orthorhombic In$_4$PBiSb$_2$ (Amm2, no. 38) by AM05 → mean atomic volume 33.7 Å3/atom
stannite CdCu$_2$SiTe$_4$ (I$\bar{4}$2m, no. 121), +2% (110) biaxial strain by PBEsol (remark: without LO-TO splitting) → highest optical phonon frequency at Γ 338 1/cm
trigonal Pt$_3$S$_2$Se$_4$ (P$\bar{3}$m1, no. 164) by r2SCAN+D3(BJ) → mean atomic volume 20.2 Å3/atom
Cu2P (Fm-3m) by r2SCAN → mean atomic volume 13.5 Å3/atom
Al3NAs2 (I-4m2), at 8 GPa by WC → mean atomic volume 16.5 Å3/atom
monoclinic Y$_{10}$PN (P2/m, no. 10), +1% (001) biaxial strain by PET-OMat-S (machine-learned potential) → lowest zone-center optical phonon frequency (negative if imaginary) 35.84 1/cm
trigonal AlGa$_5$N$_4$P$_2$ (P3m1, no. 156) by PBEsol → electronic DOS in a window of about ±0.4 eV centered on the Fermi energy 0.072 states/eV per atom, shear modulus (VRH average) 68.34 GPa, aggregate Young's modulus Y (VRH) 175.1 GPa, elastic stiffness constant C$_{11}$ 224.4 GPa, elastic stiffness constant C$_{12}$ 88.11 GPa, elastic stiffness constant C$_{13}$ 76.70 GPa
tetragonal AgLaO (P4/nmm, no. 129) by WC → lowest zone-center optical phonon frequency (negative if imaginary) 46.80 1/cm